DFT results

The O atom (of those within 4 Å) whose 1s level changes most at an O vacancy holding one H (charge -1; with two electrons trapped on metals) in reduced-density amorphous InGaZnO$_{4}$ (ρ = 4.75 g cm⁻³) was studied in LAK on r2SCAN geometries (remark: such values missed their lab check; a learned potential made the glass; some sites may ionize in a larger cell; some sites aren't minima in HSE06; some sites include a lasting rearrangement of the glass; most sites are probably less stable than at charge +1), where its size of the quadrupole coupling C_Q of ¹⁷O (mean over 24 sites) equals 3.94 MHz, its size of the quadrupole coupling C_Q of ¹⁷O (lowest of 24 sites) equals 1.89 MHz, its size of the quadrupole coupling C_Q of ¹⁷O (highest of 24 sites) equals 6.06 MHz, its scatter (1σ) of the size of the quadrupole coupling C_Q of ¹⁷O (over 24 sites) equals 1.19 MHz, its size of the quadrupole coupling C_Q of ¹⁷O (mean over the 3 sites where it's bonded to 1 Ga and 2 Zn) equals 4.57 MHz and its size of the quadrupole coupling C_Q of ¹⁷O (mean over the 3 sites where it's bonded to 2 In and 1 Zn) equals 4.47 MHz.